Computed values

r2SCAN ΔSCF gives the nearest metal to an H on metal at an O vacancy holding one H (charge +1) in a-InGaZnO (In:Ga:Zn = 1:1:4) (remark: not checked against measurements; a learned potential made the glass; without the cell's charged background, about 0.2 eV higher per unit of positive charge; some sites include a lasting rearrangement of the glass) a site-averaged Ga 2p CLS (5 Ga sites, site BE minus mean Ga BE in the defect-free film) of 0.31 eV, a lowest shift in Ga 2p core-electron binding energy (ΔCEBE) among 5 gallium sites, measured from the gallium mean in the defect-free film of 0.09 eV, a Ga 2p BE shift vs. the defect-free film's Ga mean (highest of 5 sites occupied by Ga) of 0.59 eV, a site-averaged Zn 2p CLS (6 Zn sites, site BE minus mean Zn BE in the defect-free film) of 0.36 eV, a lowest shift in Zn 2p core-electron binding energy (ΔCEBE) among 6 zinc sites, measured from the zinc mean in the defect-free film of 0.14 eV and a Zn 2p BE shift vs. the defect-free film's Zn mean (highest of 6 sites occupied by Zn) of 0.62 eV.
r2SCAN+rVV10 predicts that polar orthorhombic (Pca21) Hf0.5Zr0.5O2 with Te on 12.5% of the cation sites (stress-free, one quasi-random Hf14Zr14Te4O64 cell) has an effective coordination number of tellurium of 4.6, an average bond length of Te of 2.065 angstrom, an effective coordination number of hafnium of 6.8, an average bond length of Hf of 2.137 angstrom, an effective coordination number of zirconium of 6.7 and an average bond length of Zr of 2.149 angstrom.
transition-state theory on rev-vdW-DF2//r2SCAN+rVV10 gives tetrakis(dimethylamido)hafnium adsorbed on a full inhibitor layer of bis(dimethylamino)dimethylsilane (bound by SiMe2(NMe2)2 + H* → SiC4H12N* + C2H7N; 1.7 per nm²), less one molecule per cell, on a-HfO2 slab with 6.7 surface OH per nm² (1.19 nm² cell, gas at 10 Pa) (remark: not checked against measurements; one patch of a glass that a learned potential made; with estimated vibrations) a base-10 logarithm of the equilibrium fractional coverage of the intact adsorbate at 250 °C, without reactions of -4.3.
r2SCAN with HSE06 band edges predicts that Gd on Ga's site in ZnInGaO4 (space group R3m) has an only stable charge state q of 0.00 e.
HSE06+D3(BJ)//r2SCAN+rVV10 predicts that a 4-atom Co cluster on monolayer h-BN (unreacted with the surface) (remark: the same calculation in r2SCAN+rVV10 missed its lab check) has an energy of the heaped or upright form less the flat-lying form of -0.19 eV.
rev-vdW-DF2 predicts that SiH2Cl(ads) on Rh(211) (remark: this method missed its lab check; a bond is so stretched that an adsorbate may be little more than its pieces; some starts fell apart, so it may be short-lived) has an E_f [SiH4(g)/HCl(g)/H2(g) reference] of -3.09 eV.
optB88-vdW//r2SCAN+rVV10 predicts that the reaction O-H* + HfCl4 → O-HfCl3* + HCl at a full inhibitor layer of butyl(dimethylamino)dimethylsilane (bound by SiMe2(nBu)(NMe2) + H* → SiC6H15* + C2H7N; 2.1 per nm²) on a-SiO2 slab with 4.1 surface OH per nm² (1.45 nm² cell) (remark: not checked against measurements; one patch of a glass that a learned potential made; the separated products may be too high; the slab has a lower form) has a net reaction energy with reactants and products at infinite separation of -0.09 eV.
r2SCAN+rVV10//rev-vdW-DF2 predicts that the reaction C2H4* → CH2CH* + H* on Si-terminated C54-TiSi2(111) (remark: not checked against measurements) has a ΔE_rxn (species adsorbed separately) of 0.02 eV.
r²SCAN predicts that tetragonal (P42/nmc) ZrO2 with Sc on 6.25% of the cation sites, compensating vacancies on 1.56% of the O sites and uncompensated vacancies on 1.56% of the O sites (stress-free, one quasi-random Zr30Sc2O62 cell) (remark: not checked against measurements) has a minimum pseudocubic lattice parameter of 5.087 angstrom, a length of the middle pseudocubic axis of 5.087 angstrom and a longest cell edge in the pseudocubic setting of 5.199 angstrom.
r²SCAN predicts that diffusion of interstitial platinum in titanium carbide (TiC) (space group Fm-3m) has a Bader charge on Pt in the most stable configuration of -0.86 e, a magnetic moment of Pt in the lowest-energy state of 0.0 μB, a relaxation volume Ω_rel of the lowest-energy state of 23.4 Å3, a nearest platinum-carbon separation in the lowest-energy state of 2.06 angstrom and a nearest platinum-titanium separation in the lowest-energy state of 2.39 angstrom.
PBEsol + non-self-consistent spin-orbit coupling on rescaled r2SCAN geometries predicts that a freestanding (0001) thin film (t = 0.8 nm) of molybdenum phosphide (MoP) (space group P-6m2) (5 atomic layers, both faces Mo-terminated, with 5.5 O atoms/nm² adsorbed in an ordered layer on the top face, 300 K, current along [11-20]) (remark: not checked against measurements) has a width-normalized ballistic conductance of 6.18 G₀/nm, a Sharvin conductance per unit area of 0.607 ×10¹⁵ S/m², a ballistic conductance per area normalized to the bulk value of 0.967 and an electrical conductivity normalized to the bulk value for the same constant relaxation time of 0.419.
PBEsol on rescaled r2SCAN geometries predicts that a freestanding (111) thin film (t = 1.18 nm) of scandium trialuminide (Al3Sc) (space group Pm-3m) (5 atomic layers, with 3.5 N atoms/nm² adsorbed in an ordered layer on the top face) (remark: not checked against measurements) has an adsorption energy per N atom relative to ½ N2 (negative = bound, no ZPE) of -1.30 eV.